compound & symmetry & system & theory & remark & result \\
\hline
TlHfSe2Cl & P21/m & (010) surface, 11.3 Å film & r²SCAN & - & calculated E$_g$^dir 1.988 eV \\
strontium orthostannate (Sr$_2$SnO$_4$) & P4$_2$/ncm & Lu on the Sr site (LuSr), 1 out of 8 & PBEsol & - & ΔE$_{sub}$ 0.1 eV \\
Co$_2$Cu$_3$Ti$_3$(10$\bar{1}$0) surface & P$\bar{6}$2m & d$_{slab}$ = 16.8 Å & PBEsol & - & workfunction 4.0 eV \\
ZnGa4As4S & R3m & (11-20) surface, 7.9 Å film & optB86b-vdW & - & VBM depth below vacuum 5.2 eV \\
AsGa$_4$InSb$_4$ & Cm & neutral interstitial As (As$_{i}$), relative to the pure elements, supercell of 30 atoms & r2SCAN+D3(BJ)-ATM+SOC & doubtful: it includes the strain energy of another functional's geometry & formation enthalpy 2.7 eV \\
D019 trinickel aluminide & - & neutral vacant Ni site (VNi), Ni-rich limit, 24-atom supercell & HSE06 & doubtful: it includes the strain energy of another functional's geometry & formation enthalpy 1.4 eV \\
β-niobium subcarbide & - & Ag on the Nb site (AgNb), 1 out of 18 & PET-MAD-S 1.6 (machine-learned potential) & - & ΔE$_{sub}$ 3.1 eV \\
Au$_2$GaY$_3$(110) surface & P4/mmm & d$_{slab}$ = 7.5 Å & HSE06 & - & electronic density of states near the Fermi level (within about 0.2 eV) 0.737 states/eV per atom \\
GeNi$_4$Si$_3$ & Pmn2$_1$ & - & r²SCAN & - & E$_{form}$ -0.4 eV atom⁻¹ \\
AuCuSi(110) surface & F$\bar{4}$3m & d$_{slab}$ = 8.1 Å & r²SCAN & doubtful & workfunction 4.7 eV \\
NbNi$_{12}$TaV$_2$ & Fmm2 & - & r²SCAN & - & electronic density of states near the Fermi level (within about 0.4 eV) 0.730 states/eV per atom; enthalpy of mixing ΔH$_{mix}$ from the Pmm2 end members TaVNi$_6$ and NbVNi$_6$ -0.017 meV/atom \\
Al$_4$AuCo$_4$CuIr$_2$Mn$_4$ & I$\bar{4}$2m & - & r²SCAN & - & E$_{form}$ -0.5 eV atom⁻¹ \\
Ba$_2$FInO$_3$ & P4/nmm & - & sX-LDA & - & calculated E$_g$^dir 4.089 eV \\
BaIn$_2$Ir(11$\bar{2}$0) surface & R3m & d$_{slab}$ = 9.3 Å & HSEsol & - & workfunction 3.3 eV \\
CaLa$_2$O$_4$ & Fd$\bar{3}$m & S on the O site (SO), 1 out of 32 & HISS & - & calculated maximum bandgap in the neighbourhood of the Fermi energy 4.989 eV; calculated electronic gap between occupied and empty levels 4.989 eV \\
HfN$_4$O$_6$Ti$_5$ & Cm & Ge on the Ti site (GeTi) (site 2 of 5), 1 out of 15 & HSE06 & - & ΔE$_{sub}$ 5.0 eV \\
monazite-type calcium selenate & - & neutral vacant Ca site (VCa), 24-atom host supercell & WC & - & calculated maximum bandgap in the neighbourhood of the Fermi energy 2.998 eV; calculated electronic gap between occupied and empty levels 0.000 eV \\
CuGa$_3$In & P2$_1$/m & - & PET-OMat-S (machine-learned potential) & - & mean atomic volume 19 Å3/atom \\
alpha-germanium monotelluride & - & Cr on the Ge site (CrGe), 3.7% Cr substitution & PBEsol+DMFT & - & largest local d moment surviving at long times in the paramagnet 4.415 μB; largest unscreened (instantaneous) d-shell local moment 4.487 μB \\
FeCo2Pt3Ni2 & P4mm & - & PBEsol & - & E$_{form}$ 0.0 eV atom⁻¹ \\
CoGa$_2$Ir & Fm$\bar{3}$m & Pd on the Ir site (PdIr), 1 out of 8 & PBEsol & doubtful & lattice parameter a 5.898 Å; ⟨d$_{NN}$⟩ (dopant site, 8-fold coordination) 2.559 Å; relative variation of the volume per atom 0.372 % \\
BiInTe(010) surface & Pnma & d$_{slab}$ = 4.4 Å & SevenNet-0 (machine-learned potential) & - & specific surface energy 0.2 J/m^2 \\
Ge$_4$Hf$_2$Mo$_3$(100) surface & P2$_1$/c & d$_{slab}$ = 12.8 Å & HSE06 & doubtful: it includes the strain energy of another functional's geometry & specific surface energy 1.7 J/m^2 \\
HfNW(11$\bar{2}$0) surface & P3m1 & d$_{slab}$ = 4.7 Å & PBEsol & - & workfunction 3.2 eV \\